## clean Ta(110) single-crystal surface, ordered monolayer of the phosphonic acid C6H7O3P (R-PO(OH)2 → RPO3* + H2, R = phenyl), packing density 4.35 molecules/nm², 2 per supercell
rev-vdW-DF2 results
remark: this kind of calculation missed its lab check; such changes were mostly too negative
work function shift ΔΦ on coating: -2.26 eV

## bare Rh(111), ordered monolayer of the carboxylic acid C5H10O2 (R-COOH → RCOO* + ½ H2, R = butyl), 4.02 molecules per nm², 1 per cell
rev-vdW-DF2 results
remark: this kind of calculation missed its lab check; such changes were mostly too negative
work function shift ΔΦ on coating: -1.57 eV

## clean Ag(111) single-crystal surface, ordered monolayer of the phosphonic acid C12H11O3P (R-PO(OH)2 → RPO3H* + ½ H2, R = biphenyl-4-yl), packing density 3.97 molecules/nm², 2 per supercell
BEEF-vdW on rev-vdW-DF2 geometries results
remark: this kind of calculation missed its lab check; such changes were mostly too negative
work function shift ΔΦ on coating: -0.45 eV

## uncoated hexagonal La2O3 (0001), ordered monolayer of the sulfonic acid C18H38O3S (R-SO3H → RSO3* + H*, R = octadecyl, H* on a surface anion), packing density 3.74 molecules/nm², 2 per supercell
BEEF-vdW on rev-vdW-DF2 geometries results
remark: this kind of calculation missed its lab check; such changes were mostly too negative; includes a rearrangement of the surface
WF shift vs. uncoated substrate (flat-band vacuum-level step): -0.14 eV